Calculated properties

DFT (PBE) run on ZnGeAsP (space group I2_12_12_1, No. 24) finished: calculated band gap = 0.56 eV
rev-vdW-DF2 run on tungsten(VI) dioxydibromide (space group Pmma, No. 51) finished: calculated band gap = 0.61 eV
PET-MAD-S 1.6 (machine-learned potential) run on ZnInAlS4 (space group R3m, No. 160) finished: shear modulus (Hill average) = 24.93 GPa, Young's modulus (Hill average) = 67.79 GPa, elastic constant C11 = 115.2 GPa, elastic constant C12 = 67.69 GPa, elastic constant C13 = 65.28 GPa, elastic constant C33 = 100.5 GPa
r²SCAN+D3(BJ) run on indium(II) telluride (space group R3m, No. 160), ultrathin sheet, 2L finished: electron effective mass = 0.32 electron masses